Calculations on Ba2Mg2As2O (I4/mmm, No. 139) with SOGGA yield a formation energy of -1.44 eV per atom.